Computed values

We ran DD-PBE0 on HSE06 geometries on a N-site vacancy complexed with a H interstitial defect in c-boron nitride (charge +1, spin 1/2, about C3v symmetry, nucleus: B with 4 N at 1.56 Å, 3.12 Å from the atom with the most spin, mean of 3 alike) and found that its isotropic component of the boron-11 hyperfine interaction is 5.65 MHz, its axial part b of the boron-11 hyperfine tensor (where A∥ = a + 2b) is 0.69 MHz, its ¹¹B quadrupolar coupling constant CQ is 0.20 MHz and its net unpaired spin inside the atomic Voronoi polyhedron is 0.005 electrons.